compound & space group & functional & volume [Å^3/atom] \\
\hline
NaLiMnO2 & P3m1 & DFT (r2SCAN) & 11 \\
RbAgSe & P6_3/mmc, no. 194 & DFT (r2SCAN) & 30 \\
Sc5NiSi2 & Ima2, no. 46 & DFT (r2SCAN) & 19 \\
CaPtZn2 & Cmcm, no. 63 & DFT (r2SCAN) & 19 \\
Cs18Cu5O6Te6 & P1, no. 1 & DFT (r2SCAN) & 39 \\
YIrSi & P6_3/mmc, no. 194 & DFT (PBE) & 20 \\
V3Ni5Pt4 & I4/mmm & DFT (r2SCAN) & 13 \\
Sr2NiO2Br2 & I4/mmm & r²SCAN+U+rVV10 & 19 \\